Crystal & Space group & Case & Functional & Volume [Å³ per atom] \\
\hline
KBiSTe & R3m, rhombohedral & ordering with R3m symmetry, 33% of pairs unlike & DFT (PBEsol) & 31.0 \\
CaLa5S8 & I-4 & - & r2SCAN meta-GGA & 23.8 \\
double perovskite La2ZnIrO6 & - & at 7.5 gigapascals & r2SCAN meta-GGA & 12.2 \\
HfWN2 & P-6, hexagonal & -0.8% biaxial strain parallel to (10-10) & DFT (PBEsol) & 11.2 \\
Ti2MoN3 & Immm & - & DFT-LDA & 9.3 \\
CoPdNi4 & C2/m, monoclinic & [100] axis strained uniaxially by +3% & DFT (PBEsol) & 11.3 \\
Ag5SbO4S & P4/nmm, tetragonal & - & SevenNet-l3i5 (machine-learned potential) & 18.0 \\
La4Li4SiGe3 & C2 & - & DFT (PBEsol) & 22.9 \\